We ran r2SCAN+rVV10 on Mn5Fe2S8 (space group C2, #5) and found that its formation energy ΔE_cp relative to the most competing phases is 36 meV atom⁻¹.